Relaxed structures from a DFT study of Mo on Zn's site in MgZnSe2 (P-4m2)

They can include metastable forms and reference structures, such as a clean host or a free molecule. Learned potentials proposed many of the starting structures, and made any amorphous part.

A periodic cell (Mg12MoSe24Zn11, charge +1, net moment 3 μB), relaxed in HSE06 with forces of up to 0.13 eV/Å left:
48
Lattice="-4.0806 -8.1612 -5.8158 4.0806 -8.1612 5.8158 -8.1612 4.0806 5.8158" pbc="T T T"
Zn -6.279 -6.121 -2.84
Se -2.043 -8.162 -1.554
Se -2.051 -12.238 -1.529
Se -6.133 -8.171 -1.517
Se -6.13 -4.066 -1.514
Se -2.028 -4.078 -1.55
Mg -8.155 -8.163 0.019
Mg -4.116 -8.152 0.01
Mg -8.155 -4.08 0.006
Mg -4.106 -4.1 0.012
Se -0.176 -14.285 1.537
Se -4.077 -10.194 1.511
Se -0.021 -10.202 1.504
Se -8.141 -6.11 1.524
Se -4.072 -6.126 1.525
Se -0.006 -6.126 1.524
Se -4.02 -2.05 1.503
Se 0.003 -2.041 1.501
Se -8.02 -2.024 1.59
Zn -10.197 -6.179 2.846
Mo -10.225 -2.037 2.815
Zn -6.119 -10.199 2.895
Zn -2.053 -10.191 2.906
Zn -6.106 -6.134 2.919
Zn -2.038 -6.121 2.922
Zn -2.017 -2.052 2.917
Zn -5.966 -2.038 2.982
Se -6.118 -12.219 4.316
Se -6.116 -8.178 4.313
Se -2.036 -8.166 4.296
Se 2.025 -8.162 4.288
Se -6.101 -4.094 4.302
Se -2.037 -4.082 4.294
Se -6.101 0.015 4.305
Mg -0.007 -8.159 5.822
Mg -8.175 -8.142 5.789
Mg -4.065 -8.14 5.807
Mg -8.129 -4.066 5.818
Mg -4.065 -4.081 5.822
Mg -0.008 -4.072 5.815
Mg -8.122 -0.019 5.826
Se -4.088 -6.122 7.34
Se -0.064 -6.114 7.329
Se -4.082 -2.044 7.341
Zn -6.134 -6.06 8.665
Zn -2.063 -6.104 8.74
Zn -6.119 -2.04 8.714
Mg -4.096 -4.102 11.604

A periodic cell (Mg12MoSe24Zn11, charge +4), relaxed in DD-RSH-CAM with forces of up to 0.17 eV/Å left:
48
Lattice="-4.0806 -8.1612 -5.8158 4.0806 -8.1612 5.8158 -8.1612 4.0806 5.8158" pbc="T T T"
Mo -2.052 -6.123 -2.901
Zn -6.394 -6.111 -2.702
Se -2.04 -8.065 -1.632
Se -2.065 -4.203 -1.608
Se -2.051 -12.259 -1.482
Se -6.116 -8.191 -1.533
Se -6.097 -4.029 -1.502
Mg -8.178 -4.18 -0.097
Mg -8.152 -8.165 -0.004
Mg -4.221 -8.143 0.089
Mg -4.224 -4.127 0.142
Se -4.054 -10.199 1.469
Se -0.043 -10.217 1.52
Se -8.128 -6.1 1.498
Se -4.072 -2.04 1.494
Se -0.046 -2.047 1.499
Se 0.127 -14.29 1.604
Se -4.037 -6.148 1.551
Se -0.024 -6.134 1.561
Se -8.295 -2.012 1.631
Zn -10.198 -6.41 2.693
Zn -6.127 -10.191 2.795
Zn -2.096 -10.147 2.912
Zn -6.094 -6.152 2.902
Zn -2.069 -2.102 2.937
Zn -2.033 -6.134 2.992
Zn -5.835 -2.036 3.145
Se -6.088 -12.189 4.249
Se -6.113 -8.204 4.261
Se -6.146 -4.122 4.306
Se -2.065 -4.092 4.328
Se -6.129 0.056 4.301
Se -2.03 -8.187 4.354
Se 2.039 -8.13 4.354
Mg -8.124 -8.018 5.69
Mg -4.105 -7.996 5.701
Mg -8.097 3.925 5.681
Mg -0.008 -8.153 5.84
Mg -4.085 -4.078 5.823
Mg -0.034 -4.061 5.801
Mg -8.05 -4.057 5.918
Mg -8.039 -0.053 5.911
Se -4.066 -6.124 7.349
Se 0.02 -6.1 7.293
Se -4.109 -2.033 7.293
Zn -6.128 -5.827 8.54
Zn -1.998 -6.079 8.696
Zn -6.096 -2.036 8.715

A periodic cell (Mg12MoSe24Zn11, charge +3, net moment 1 μB), relaxed in DD-RSH-CAM:
48
Lattice="-4.0806 -8.1612 -5.8158 4.0806 -8.1612 5.8158 -8.1612 4.0806 5.8158" pbc="T T T"
Mo -2.048 -6.117 -2.91
Zn -6.285 -6.112 -2.748
Se -2.042 -8.119 -1.648
Se -2.057 -4.126 -1.63
Se -2.044 -12.248 -1.505
Se -6.107 -8.187 -1.514
Se -6.096 -4.032 -1.487
Mg -8.178 -4.143 -0.074
Mg -8.15 -8.17 -0.002
Mg -4.167 -8.141 0.068
Mg -4.16 -4.113 0.103
Se -4.048 -10.197 1.474
Se -0.035 -10.215 1.492
Se -8.129 -6.104 1.487
Se -4.043 -6.135 1.54
Se -0.022 -6.13 1.54
Se -4.08 -2.038 1.502
Se -0.046 -2.037 1.481
Se 0.055 -14.278 1.612
Se -8.22 -2.025 1.637
Zn -10.2 -6.308 2.733
Zn -6.117 -10.192 2.818
Zn -2.069 -10.163 2.909
Zn -6.099 -6.14 2.9
Zn -2.061 -2.08 2.929
Zn -2.033 -6.13 2.975
Zn -5.942 -2.038 3.077
Se -6.094 -12.203 4.258
Se -6.11 -8.191 4.265
Se -2.027 -8.183 4.345
Se 2.038 -8.151 4.327
Se -6.136 -4.116 4.314
Se -2.047 -4.086 4.32
Se -6.123 0.043 4.311
Mg -8.129 -8.073 5.711
Mg -4.1 -8.058 5.731
Mg 0.002 -8.151 5.837
Mg -4.074 -4.078 5.815
Mg -0.014 -4.069 5.804
Mg -8.089 -4.057 5.88
Mg -8.081 -0.04 5.877
Se -4.052 -6.128 7.326
Se 0.037 -6.103 7.31
Se -4.097 -2.04 7.301
Zn -6.119 -5.935 8.572
Zn -1.998 -6.095 8.701
Zn -6.103 -2.04 8.708
Mg -4.033 -4.172 11.524

A periodic cell (Mg12MoSe24Zn11, charge +2, net moment 2 μB), relaxed in DD-RSH-CAM:
48
Lattice="-4.0806 -8.1612 -5.8158 4.0806 -8.1612 5.8158 -8.1612 4.0806 5.8158" pbc="T T T"
Mo -2.046 -6.12 -2.903
Zn -6.227 -6.115 -2.808
Se -2.051 -8.144 -1.56
Se -2.049 -4.099 -1.552
Se -2.042 -12.245 -1.495
Se -6.123 -8.179 -1.514
Se -6.118 -4.05 -1.495
Mg -4.15 -8.151 0.044
Mg -8.179 -4.131 -0.038
Mg -4.142 -4.104 0.058
Se 0.028 -14.279 1.542
Se -4.068 -10.198 1.49
Se -0.027 -10.201 1.501
Se -8.144 -6.118 1.501
Se -4.064 -6.13 1.524
Se -0.012 -6.127 1.53
Se -4.089 -2.043 1.497
Se -0.034 -2.045 1.494
Se -8.195 -2.032 1.554
Zn -10.205 -6.244 2.799
Zn -6.122 -10.195 2.864
Zn -2.065 -10.173 2.912
Zn -6.108 -6.132 2.907
Zn -2.041 -6.126 2.946
Zn -2.063 -2.068 2.921
Zn -6.012 -2.04 3.015
Se -6.108 -12.222 4.283
Se -6.115 -8.175 4.289
Se -2.041 -8.171 4.334
Se 2.038 -8.158 4.329
Se -6.125 -4.1 4.314
Se -2.046 -4.085 4.315
Se -6.12 0.025 4.309
Mg -0.007 -8.156 5.827
Mg -8.138 -8.097 5.759
Mg -4.097 -8.091 5.774
Mg -4.074 -4.073 5.819
Mg -0.014 -4.068 5.81
Mg -4.077 -0.01 5.821
Mg -8.131 4.019 5.759
Mg -8.11 -4.061 5.854
Mg -8.104 -0.029 5.855
Se -4.06 -6.116 7.328
Se 0.024 -6.109 7.309
Se -4.091 -2.04 7.317
Zn -6.119 -6 8.624
Zn -2.011 -6.104 8.712
Zn -6.111 -2.042 8.719

A periodic cell (Mg12MoSe24Zn11, net moment 4 μB), relaxed in DD-RSH-CAM:
48
Lattice="-4.0806 -8.1612 -5.8158 4.0806 -8.1612 5.8158 -8.1612 4.0806 5.8158" pbc="T T T"
Mg -4.082 -8.136 -5.778
Zn -6.25 -6.114 -2.855
Se -2.01 -8.33 -1.577
Se -2.028 -3.919 -1.58
Se -2.007 -12.301 -1.502
Se -6.089 -8.184 -1.516
Se -6.128 -4.06 -1.494
Mg -4.049 -12.241 0.001
Mg -8.097 -8.178 0.016
Mg -4.032 -8.184 -0.042
Mg -4.049 -4.077 -0.046
Mg -8.119 -4.062 0.071
Se 0.026 -6.132 1.43
Se -4.071 -10.199 1.505
Se -0.007 -10.171 1.477
Se -8.068 -6.145 1.513
Se -4.02 -6.131 1.455
Se 0.07 -2.07 1.46
Se -3.958 -2.043 1.472
Se -0.162 -14.267 1.555
Se -7.934 -2.021 1.569
Zn -10.137 -6.263 2.847
Zn -6.086 -10.197 2.945
Zn -2.032 -10.19 2.903
Zn -6.027 -6.145 2.915
Zn -1.988 -6.129 2.869
Zn -1.938 -2.053 2.885
Mo -10.173 -2.042 2.872
Zn -5.908 -2.037 2.951
Se -2.019 -8.147 4.299
Se 2.053 -8.099 4.321
Se -6.029 -4.098 4.309
Se -1.979 -4.092 4.278
Se -6.053 0.008 4.331
Se -6.093 -12.21 4.386
Se -6.069 -8.166 4.361
Mg -8.128 -4.093 5.733
Mg -8.152 -0.004 5.742
Mg -8.138 -8.166 5.84
Mg 0.009 -8.142 5.818
Mg -3.995 -4.076 5.812
Mg -4.018 -8.152 5.865
Se -4.057 -6.088 7.338
Se -0.069 -6.108 7.331
Se -4.03 -2.051 7.334
Zn -6.13 -5.977 8.67
Zn -6.106 -2.044 8.677
Zn -2.059 -6.087 8.786

A periodic cell (Mg12MoSe24Zn11, charge -1, net moment 5 μB), relaxed in DD-RSH-CAM:
48
Lattice="-4.0806 -8.1612 -5.8158 4.0806 -8.1612 5.8158 -8.1612 4.0806 5.8158" pbc="T T T"
Mg -4.087 -8.154 -5.777
Zn -2.001 -10.185 -2.848
Zn -6.273 -6.128 -2.832
Se -2.015 -12.248 -1.498
Se -6.112 -8.18 -1.455
Se -2.013 -8.157 -1.509
Se -6.158 -4.085 -1.47
Se -2.046 -4.089 -1.512
Mg -4.037 -12.258 0.025
Mg 0.028 -12.255 0.04
Mg -4.016 -8.16 -0.012
Mg -4.06 -4.077 -0.025
Mg -0.039 -4.083 -0.016
Mg -8.139 -8.156 0.061
Mg -8.196 -4.05 0.07
Se -0.34 -14.285 1.43
Se -7.793 -2.019 1.446
Se -4.083 -10.204 1.514
Se -0.014 -10.198 1.518
Se -8.123 -6.114 1.544
Se -4.05 -6.115 1.504
Se 0.029 -6.123 1.497
Se 0.073 -2.053 1.512
Se -3.954 -2.049 1.522
Mo -10.191 -2.043 2.451
Zn -6.109 -10.207 2.93
Zn -2.048 -10.215 2.93
Zn -6.073 -6.113 2.919
Zn -2.003 -6.122 2.9
Zn 2.045 -6.129 2.937
Zn -1.936 -2.038 2.924
Zn 1.996 -10.224 2.963
Zn -5.929 -2.037 2.992
Se -6.133 -12.238 4.338
Se -6.104 -8.161 4.321
Se 2.03 -8.166 4.321
Se -2.036 -8.147 4.305
Se -1.996 -4.088 4.327
Se -6.068 -4.095 4.357
Se -6.093 0.008 4.374
Mg -4.076 -8.167 5.848
Mg -0.004 -8.171 5.834
Mg -8.169 -4.09 5.804
Mg -4.028 -4.099 5.849
Se -0.11 -6.134 7.345
Se -4.069 -2.054 7.347
Se -4.125 -6.125 7.352
Zn -2.114 -6.131 8.764

A periodic cell (Mg12MoSe24Zn11, charge -2, net moment 4 μB), relaxed in DD-RSH-CAM:
48
Lattice="-4.0806 -8.1612 -5.8158 4.0806 -8.1612 5.8158 -8.1612 4.0806 5.8158" pbc="T T T"
Mg -4.116 -8.152 -5.759
Zn -1.963 -10.219 -2.777
Zn -6.344 -6.143 -2.759
Se -1.999 -8.07 -1.606
Se -2.046 -4.079 -1.556
Se -6.219 -4.057 -1.457
Se -1.823 -12.26 -1.4
Se -6.136 -8.216 -1.414
Mg -3.975 -8.154 -0.059
Mg -4.066 -4.031 -0.082
Mg -3.934 -12.291 -0.01
Mg -0.029 -8.177 -0.04
Mg -0.077 -4.1 0
Mg -8.172 -8.151 0.081
Mg -8.305 -3.949 0.053
Se -4.07 -10.22 1.448
Se -3.998 -6.073 1.415
Se -0.431 -14.35 1.513
Se -0.062 -10.184 1.51
Se 0.018 -6.144 1.523
Se -8.191 -6.048 1.459
Se 0.107 -2.072 1.533
Se -7.71 -2.047 1.522
Se -3.942 -2.04 1.528
Mo -10.191 -1.908 2.203
Zn -6.08 -6.009 2.723
Zn -6.137 -10.186 2.812
Zn -2.081 -10.16 2.947
Zn 1.968 -10.194 2.923
Zn -2.028 -6.2 2.94
Zn -1.916 -2.051 2.919
Zn 2.044 -6.092 2.985
Zn -5.876 -2.035 3.065
Se -6.133 -8.063 4.004
Se -6.205 -12.194 4.278
Se 1.973 -8.159 4.347
Se -6.055 -4.126 4.349
Se -1.941 -4.114 4.317
Se -2.236 -8.162 4.409
Se -6.118 0.037 4.39
Mg -0.114 -8.174 5.815
Mg -3.998 -4.147 5.812
Mg -7.676 -8.297 6.048
Mg -4.565 -8.296 6.007
Se -4.15 -6.131 7.335
Se -0.133 -6.14 7.348
Se -4.133 -2.092 7.287
Zn -2.154 -6.115 8.738

A periodic cell (Mg12MoSe24Zn11, charge -3, net moment 3 μB), relaxed in DD-RSH-CAM:
48
Lattice="-4.0806 -8.1612 -5.8158 4.0806 -8.1612 5.8158 -8.1612 4.0806 5.8158" pbc="T T T"
Mo -2.132 -6.13 -2.261
Zn -4.884 -6.116 -2.184
Se -2.161 -8.622 -1.638
Se -6.135 -8.258 -1.584
Se -2.15 -3.64 -1.637
Se -6.18 -4.003 -1.52
Se -2.047 -12.249 -1.444
Mg -0.258 -7.668 -0.302
Mg -4.044 -7.964 -0.126
Mg -4.042 -4.26 -0.125
Mg -8.181 -4.024 0.022
Mg 0.013 -0.09 0.029
Mg -4.093 -12.248 0.102
Mg -0.027 -12.161 0.082
Se -0.122 -9.927 1.308
Se -0.052 -2.323 1.254
Se 0.146 -14.299 1.353
Se -8.127 -6.166 1.428
Se -4.076 -2.14 1.443
Se -4.102 -10.086 1.473
Se -8.267 -2.069 1.641
Se -4.062 -6.109 1.663
Se 0.036 -6.12 1.735
Zn -10.299 -6.402 2.653
Zn -1.989 -2.089 2.786
Zn -6.116 -2.048 2.833
Zn -6.101 -10.189 2.902
Zn -2.04 -10.155 2.87
Zn -6.151 -6.109 2.967
Zn -2.024 -6.128 3.065
Zn 2.085 -6.118 3.051
Se -6.134 -12.255 4.285
Se -6.158 -8.158 4.346
Se -6.168 -4.05 4.321
Se -6.155 -0.011 4.262
Se -2.077 -8.192 4.412
Se 2.031 -8.145 4.372
Se -2.027 -4.028 4.357
Mg -8.382 -0.498 5.488
Mg -4.075 -0.026 5.707
Mg -4.108 -4.032 5.784
Mg -4.142 -8.228 5.913
Mg -0.013 -8.136 5.912
Se -4.112 -6.071 7.27
Se -4.102 -2.009 7.338
Se 0.055 -6.114 7.371
Zn -6.268 -5.843 8.495
Zn -2 -6.128 8.64

A periodic cell (Mg12MoSe24Zn11, charge -4, net moment 4 μB), relaxed in DD-RSH-CAM:
48
Lattice="-4.0806 -8.1612 -5.8158 4.0806 -8.1612 5.8158 -8.1612 4.0806 5.8158" pbc="T T T"
Mo -2.596 -6.24 -2.675
Zn -5.205 -6.101 -2.112
Se -2.015 -12.271 -1.537
Se -6.231 -8.336 -1.474
Se -1.922 -3.943 -1.505
Se -6.273 -3.905 -1.398
Se -1.919 -8.406 -1.34
Mg -4.089 -8.004 -0.156
Mg -4.035 -4.237 -0.174
Mg -4.017 -12.331 0.077
Mg -8.339 -4.069 0.052
Se -0.347 -14.277 1.262
Se -4.135 -10.152 1.397
Se -3.896 -2.246 1.425
Se -0.007 -10.251 1.5
Se -8.049 -6.158 1.519
Se 0.035 -6.109 1.459
Se 0.099 -1.984 1.53
Se -4.089 -6.122 1.551
Se -8.624 -2.169 1.596
Zn -6.213 -1.092 2.053
Zn -2.121 -10.201 2.816
Zn -2.019 -6.102 2.85
Zn -6.081 -10.21 2.93
Zn 2.014 -10.114 2.929
Zn -10.093 -6.156 2.887
Zn -1.989 -2.137 2.864
Zn 2.027 -6.186 2.956
Zn -6.053 -6.079 3.056
Se -2.059 -8.145 4.138
Se -6.204 -12.313 4.215
Se -6.085 -3.96 4.222
Se -1.958 -4.136 4.341
Se -5.981 -8.185 4.362
Se 1.845 -8.154 4.386
Se -6.11 0.067 4.396
Mg 4.011 -8.167 5.739
Mg -4.107 -4.069 5.723
Mg -8.081 -8.172 5.76
Mg -7.988 -4.12 5.812
Mg -8.127 0.065 5.832
Mg -4.115 -0.047 5.861
Mg -3.849 -8.297 6.007
Mg -0.322 -8.192 6.039
Se -4.18 -6.058 7.265
Se 0.112 -6.115 7.414
Se -4.09 -2.09 7.362
Zn -2.029 -6.239 8.53

A periodic cell (Mg12MoSe24Zn11, charge +1, net moment 1 μB), relaxed in DD-RSH-CAM:
48
Lattice="-4.0806 -8.1612 -5.8158 4.0806 -8.1612 5.8158 -8.1612 4.0806 5.8158" pbc="T T T"
Zn -6.197 -6.119 -2.853
Mo -2.066 -6.121 -2.919
Se -2.045 -12.246 -1.506
Se -6.123 -8.171 -1.504
Se -2.048 -8.17 -1.541
Se -6.121 -4.063 -1.494
Se -2.04 -4.071 -1.54
Mg -8.158 -8.166 0.007
Mg -4.115 -8.157 0.024
Mg -8.168 -4.094 -0.009
Mg -4.105 -4.093 0.029
Se -0.044 -14.282 1.521
Se -4.073 -10.201 1.498
Se -0.017 -10.202 1.495
Se -8.146 -6.118 1.501
Se -4.069 -6.126 1.513
Se -0.009 -6.125 1.51
Se -4.069 -2.042 1.5
Se -0.013 -2.039 1.495
Se -8.145 -2.029 1.554
Zn -6.121 -10.199 2.886
Zn -2.051 -10.19 2.91
Zn -10.198 -6.181 2.852
Zn -6.111 -6.127 2.91
Zn -2.038 -6.124 2.928
Zn -2.041 -2.052 2.916
Zn -6.052 -2.038 2.961
Se -6.113 -12.227 4.305
Se -6.113 -8.171 4.304
Se -2.039 -8.168 4.321
Se 2.031 -8.155 4.313
Se -6.116 -4.091 4.313
Se -2.04 -4.082 4.311
Se -6.115 0.014 4.316
Mg -0.005 -8.157 5.825
Mg -8.153 -8.131 5.778
Mg -4.082 -8.13 5.8
Mg -8.133 -4.071 5.829
Mg -4.072 -4.077 5.816
Mg -0.007 -4.077 5.814
Mg -8.131 -0.012 5.835
Se -4.072 -6.116 7.322
Se -0.007 -6.114 7.319
Se -4.084 -2.042 7.32
Zn -6.123 -6.059 8.672
Zn -2.037 -6.112 8.726
Zn -6.117 -2.041 8.715
Mg -4.074 -4.11 11.594

A periodic cell (Mg12MoSe24Zn11, charge +1, net moment 3 μB), relaxed in DD-RSH-CAM with forces of up to 0.11 eV/Å left:
48
Lattice="-4.0806 -8.1612 -5.8158 4.0806 -8.1612 5.8158 -8.1612 4.0806 5.8158" pbc="T T T"
Zn -6.285 -6.12 -2.836
Se -2.053 -12.233 -1.518
Se -6.133 -8.173 -1.502
Se -2.037 -8.134 -1.549
Se -6.129 -4.064 -1.498
Se -2.021 -4.105 -1.545
Mg -8.153 -8.162 0.024
Mg -4.11 -8.15 0.005
Mg -8.152 -4.077 0.013
Mg -4.099 -4.103 0.007
Se -0.191 -14.287 1.515
Se -4.076 -10.192 1.494
Se -0.022 -10.202 1.489
Se -8.141 -6.109 1.514
Se -4.073 -6.127 1.51
Se -0.006 -6.127 1.511
Se -4.02 -2.052 1.484
Se 0.003 -2.043 1.486
Se -8.023 -2.023 1.587
Mo -10.234 -2.037 2.788
Zn -6.117 -10.198 2.896
Zn -2.053 -10.191 2.905
Zn -10.198 -6.167 2.851
Zn -6.104 -6.136 2.921
Zn -2.039 -6.122 2.922
Zn -2.017 -2.052 2.915
Zn -5.962 -2.039 2.985
Se -6.116 -12.215 4.337
Se -6.115 -8.18 4.333
Se -2.037 -8.167 4.311
Se 2.022 -8.168 4.3
Se -6.099 -4.095 4.318
Se -2.038 -4.082 4.308
Se -6.096 0.017 4.321
Mg -0.007 -8.158 5.822
Mg 4.06 -8.184 5.786
Mg -8.18 -8.142 5.788
Mg -4.062 -8.141 5.812
Mg -8.129 -4.065 5.817
Mg -4.063 -4.081 5.824
Mg -0.008 -4.072 5.815
Mg -8.12 -0.022 5.825
Se -4.088 -6.122 7.329
Se -0.067 -6.113 7.315
Se -4.081 -2.044 7.33
Zn -6.136 -6.072 8.669
Zn -2.064 -6.1 8.744
Zn -6.119 -2.041 8.716
